compound  functional  remark  static relative permittivity
non-crystalline zinc silicon tin oxide (Zn$_{0.6}$Si$_{0.22}$Sn$_{0.18}$O$_{1.4}$)  r2SCAN  a learned potential made the glass  11.4